Compound; Space group; Case; Theory; Remark; Substitution energy [eV]
ordered Ga0.5Al0.5As0.5Sb0.5; R3m, #160; Pb substitutional on Al, 1 out of 7; PBE; -; 1.23
Hf3VN4; Cmmm, #65; C substitutional on N (next to 5 Hf and 1 V), 1 out of 16; PBEsol; doubtful; 1.52
In2ScAlO6; P-6m2; F substituting for O (next to 1 Al), 1 in 18; SevenNet-0+D3(BJ) (machine-learned potential); -; -0.16
CaPdBr6; R-3, #148; Pt substitutional on Pd, 1 out of 4; PBEsol; doubtful: it includes the strain energy of another functional's geometry; -0.31
CuGaTe2; R3m, #160; Pb substitutional on Cu, 1 out of 7; PBEsol; -; 1.10
rock-salt ScN; Fm-3m, #225; W substitutional on Sc, 1 out of 16; MACE-MPA-0 (machine-learned potential); -; 2.47
MgCuAl2; Cmcm, #63; Si substitutional on Al, 1 out of 16; PET-OMAD-S (machine-learned potential); -; 0.15
HfZrC; Pmn21, #31; W substitutional on Hf, 1 out of 8; PET-OMat-S (machine-learned potential); -; 0.67